First-principles data

## Sr2VO9P2 (space group Cc)
r2SCAN+U results
remark: the magnetic order is undecided
largest atom-resolved magnetic moment: 0.75 μB
μ_0M_s: 0.07 T
FM stabilisation energy against the most favourable competing order: 0.0 meV per magnetic atom